Simulation summary

Q: What does HSE give for beryllium incorporated on the gallium sublattice in indium gallium zinc oxide (ZnInGaO₄) (No. 160) (remark: the carriers may be the host's own; a charge may not be stable; not checked against measurements)?
A: The maximum stable charge state, q_max is 1 e.

Task: estimate the r2SCAN+rVV10 result for an inhibitor layer of dichlorodimethylsilane (bound by SiMe2Cl2 + H* → SiC2H6Cl* + HCl) on a-SiO₂ (4.1 OH/nm²) (lateral cell area: 1.45 nm²) (remark: this method missed its lab check on layers' densities and losses; one patch of a glass that a learned potential made; the slab has a lower form; this layer may not form).
Answer: θ_sat, until sites run out or further molecules gain over 0.7 eV less than the first 2.8 molecules per nm²